{"compound": "gas-phase abstraction Rh(Me-amd)(CO)2 + OH → Rh(CH3NC(CH3)NCH2)(CO)2 + H2O", "system": "Me-amd: N,N'-dimethylacetamidinate", "method": "r2SCAN-D4//ωB97X-D3(BJ)", "remark": "the same calculation in ωB97M-V missed its lab check on transition metals' reaction enthalpies", "reaction enthalpy at 298 K [kJ/mol]": -139.4}
{"compound": "pre-reaction complex for the gas-phase abstraction reaction Al(CH3)3 + OH → Al(CH2)(CH3)2 + H2O", "system": "calculated as a doublet", "method": "PBE0-D3(BJ)//ωB97X-D3(BJ)", "remark": "not checked against measurements", "enthalpy at 298 K relative to the separated reactants [kJ/mol]": -217.1}
{"compound": "(0001) surface of fluorinated α-Al2O3, 10.2 F atoms/nm²", "system": "reaction Al(OCH3)2* + F* + CH3OH(g) → Al(OCH3)3* + HF(g) at a top Al atom (originally bonded to 3 F and 3 O), restructured surface, 1.37 nm² supercell", "method": "rev-vdW-DF2//r2SCAN+rVV10", "remark": "not checked against measurements; the starting site has a lower form; the surface has many rebuilt forms, and lower ones may exist", "reaction energy of the ligand's uptake [eV]": 0.07}
{"compound": "gas-phase reaction CH3CH2OH + Si(O)(OSiH3)3 → CH2CH2OH + Si(OH)(OSiH3)3", "system": "second reactant: a molecular model of a non-bridging oxygen, which is an Si-O radical; surface modeled: silica", "method": "PBE0-D3(BJ)//ωB97X-D3(BJ)", "remark": "not checked against measurements", "activation enthalpy at 298 K (from separated reactants, doublet path) [kJ/mol]": -33.3}
{"compound": "the gas-phase dissociative ionization e⁻ + Mo(O)HCl → MoHCl + O⁺ + 2 e⁻", "method": "CCSD(T)//ωB97X-D3(BJ)", "remark": "not checked against measurements; some of this molecule's thresholds have a large triples correction", "thermochemical threshold energy at 0 K [eV]": 20.31}
{"compound": "gaseous SeOF", "system": "name: fluorooxoselenium", "method": "ωB97M-V//ωB97X-D3(BJ)", "change in the cation's energy on relaxing from the neutral's geometry [eV]": -0.19, "change in the anion's energy on relaxing from the neutral's geometry [eV]": -0.23}
{"compound": "H/Si0.5Ge0.5(100)-(2×1) with two H per dimer, one on each atom", "system": "O atom (in O3Ru; bonded to Ru; one of 2 alike) of reacted RuO4 (split into O3Ru (on Ge and Si) and O (on Si)), adsorbed at an areal density of 0.82/nm²", "method": "r2SCAN ΔSCF on r2SCAN+rVV10 geometries", "remark": "not checked against measurements; one random arrangement of the alloy; other products may be lower", "initial-state part of the O 1s shift (relative to O bonded to Ru in gaseous RuO4) [eV]": -1.26}
{"compound": "atomic C on the W(110) surface", "system": "1.8 C atoms/nm², most stable site", "method": "r2SCAN+rVV10 on rescaled rev-vdW-DF2 geometries", "remark": "the same calculation in rev-vdW-DF2 missed its lab check on pure metals", "adsorption energy (C taken from gaseous CH4 minus 2 H2, negative if exothermic) [eV]": 0.93}
{"compound": "3C-SiC", "space_group": "F-43m", "system": "Ti on C's site, in the growth that favours it most, with chemical potentials relative to the elements of -1.56 eV for Ti and -0.54 eV for C", "method": "r2SCAN with HSE06 band edges", "remark": "the defect may not keep this charge in a larger cell; an unsure finite-size correction; not checked against measurements", "formation energy with Fermi level at valence band top (charge +4) [eV]": 4.60}
{"compound": "gaseous MoH2Cl2", "system": "name: dichlorodihydridomolybdenum", "method": "binary-encounter-Bethe (BEB) theory on Hartree-Fock orbitals with an ωB97M-V threshold", "remark": "not checked against measurements; Hartree-Fock's electronic state may differ from DFT's", "electron-impact ionization rate coefficient (Maxwellian electrons, kT = 2 eV) [m³/s]": 1.9e-16, "electron-impact ionization rate coefficient (Maxwellian electrons, kT = 3 eV) [m³/s]": 1.8e-15, "electron-impact ionization rate coefficient (Maxwellian electrons, kT = 5 eV) [m³/s]": 1.4e-14, "electron-impact ionization rate coefficient (Maxwellian electrons, kT = 10 eV) [m³/s]": 7.6e-14}
{"compound": "AlF3 adsorbed on Ru(0001)", "method": "detailed balance with unit sticking on optB88-vdW//rev-vdW-DF2", "remark": "the same calculation in rev-vdW-DF2 missed its lab check on binding energies", "log10 of the desorption rate constant in s⁻¹ (200 °C)": 0.2, "log10 of the desorption rate constant in s⁻¹ (300 °C)": 3.0, "log10 of the desorption rate constant in s⁻¹ (400 °C)": 4.9}
{"compound": "monoclinic (P21/c) ZrO2 with N on 3.12% of the anion sites and compensating vacancies on 1.56% of the O sites", "system": "clamped to the polar phase's (001) plane at -2% biaxial strain, in its own lowest orientation, Zr32O61N2 cell", "method": "r2SCAN+rVV10", "remark": "not checked against measurements", "mean static permittivity (at fixed strain)": 18.7, "static permittivity normal to the film (at fixed strain, with its long axis along the film's normal and its twofold axis in the film's plane)": 16.4, "mean optical permittivity": 4.99, "lowest principal static permittivity (at fixed strain)": 16.1, "middle principal static permittivity (at fixed strain)": 19.8, "highest principal static permittivity (at fixed strain)": 20.3}
{"compound": "MoP", "space_group": "#187", "system": "free-standing (0001) slab, 0.8 nm thick,, 5 atomic layers, Mo-terminated on both sides, ordered F adlayer of 5.5 atoms/nm² on the top surface, T = 300 K, transport along [11-20], projected onto atomic spheres", "method": "r2SCAN", "share of the ballistic conductance (on the adsorbed F) [%]": 0.8, "share of the ballistic conductance (layer 1 from the top, Mo) [%]": 34.2, "share of the ballistic conductance (layer 2 from the top, P) [%]": 0.8, "share of the ballistic conductance (layer 3 from the top, Mo) [%]": 31.3, "share of the ballistic conductance (layer 4 from the top, P) [%]": 1.0, "share of the ballistic conductance (layer 5 from the top, Mo) [%]": 31.9}
{"compound": "low-density a-InGaZnO4 (ρ = 5.53 g/cm³)", "system": "O atom (bonded to 1 In and 2 Zn; 3.46 Å from the defect) at an O vacancy holding one H (charge +1; as H on metal; the missing O was bonded to 1 In and 2 Zn; nearest metals Zn at 1.5 Å, Zn at 1.6 Å, In at 2.5 Å, Ga at 2.9 Å and Zn at 3.4 Å)", "method": "LAK on r2SCAN geometries", "remark": "such values missed their lab check; a learned potential made the glass", "quadrupole coupling C_Q of ¹⁷O [MHz]": 4.84}
{"compound": "Bi-doped antipolar orthorhombic Pbca Hf0.5Zr0.5O2 with 18.8% Bi on the cation sites and 4.69% charge-compensating O vacancies on the O sites", "system": "cell and ions relaxed to zero stress, single Hf13Zr13Bi6O61 SQS cell", "method": "PBEsol", "remark": "not checked against measurements", "shortest edge of the pseudocubic cell [Å]": 5.060, "middle edge of the pseudocubic cell [Å]": 5.153, "longest edge of the pseudocubic cell [Å]": 5.315}
{"compound": "GaN", "system": "pair made of a Ge atom occupying a Ga lattice site and a missing Ga atom, charge +1, spin 3/2, about C1 symmetry, nucleus: Ga with 4 N at 1.93 to 1.94 Å, 1.94 Å from the atom with the most spin", "method": "HSE06", "remark": "the ground state is unsure; the isotropic part lacks core polarization", "isotropic ⁶⁹Ga hyperfine coupling a [MHz]": -32.8, "axial ⁶⁹Ga hyperfine coupling b (A∥ = a + 2b) [MHz]": 1.04}